Calculated properties

LiAg2VS4 [Pmn21] | HSE | theoretical bandgap 1.58 eV
orthorhombic KNa₂Pb₃Mg₃In₃Se₁₂ [Imma], spin polarization neglected | r²SCAN | theoretical bandgap 0.11 eV
monoclinic Pd₆Au₂O₉ [C2/c] | r²SCAN | theoretical bandgap 0.00 eV
trigonal La₃O₃(BO₃) [P3̄] | HSE | theoretical bandgap 4.18 eV